Computed values

1. monoclinic BNaO₂ in C2/c: PBEsol0 computed band gap 7.45 eV
2. trigonal MgSe₂TeZn₂ in P3m1: LDA (VWN) computed band gap 0.28 eV
3. orthorhombic InMg₃Ni₂Rh₂ in Fmmm, +1.5% biaxial strain in the (100) plane: HSE03 computed band gap 0.00 eV
4. hexagonal GaZnZr₆ in P6̄m2: r2SCAN meta-GGA computed band gap 0.00 eV
5. orthorhombic AgBHg₂S₄ in Pmn2₁: DFT (PBEsol) computed band gap 0.62 eV
6. TiAl in Pm-3m, on the lattice of FeAl: AM05 computed band gap 0.00 eV [lab value: unstrained TiAl (phase not stated): band gap 0 eV (metallic, no gap)]
7. ScNi5 in F-43m: r2SCAN meta-GGA computed band gap 0.00 eV
8. tetragonal AsCl₄FFr₂O in I4mm, -2.4% uniaxial strain along [001]: HSEsol computed band gap 3.44 eV
9. YO2 in Amm2: r2SCAN0 computed band gap 5.54 eV
10. tetragonal Br₅ClCs₂Li₄ in I4̄2m: r2SCAN meta-GGA computed band gap 5.38 eV
11. orthorhombic CsI₄Li₂Rb in Imm2, +2% biaxial strain in the (100) plane, other dimensions held: rSCAN computed band gap 4.22 eV
12. hexagonal Al₂BaRh₃ in P6/mmm: PBEsol+DMFT computed band gap 0.00 eV